Simulation summary

## regular Al-O bond near the interface of Al2O3 on GaN(0001), 1.6 Å into the amorphous Al2O3 from interface 1, the Ga face, (0001), of GaN against Al2O3, total charge 0, reaction: among the atoms of Al-O + HF, a step that breaks O-Al, Al-O and O-Al and forms Ga-O, O-Al, O-Al, O-Al, Al-O and Al-F
RPBE + transition-state theory with a kT/h prefactor results
remark: one path at one site in one model; a more direct path may be much lower; not checked against measurements
log10 of the forward rate per second (at 125 °C): 1.5
log10 of the forward rate per second (at 400 °C): 6.4
log10 of the reverse rate per second (at 125 °C): -0.4
log10 of the reverse rate per second (at 400 °C): 5.3